DFT results

- magnesium orthogermanate (Mg₂GeO₄) in Fd3̄m, No. 227: hybrid DFT (HSE06) high-frequency dielectric constant 3.09, lowest optical phonon frequency at Γ 211 cm⁻¹, frequency of the highest optical mode at the Γ point (LO–TO splitting included) 814 cm⁻¹
- SnIr₂Y₂ in P4/mbm, No. 127: r2SCAN+rVV10 compression modulus 118 GPa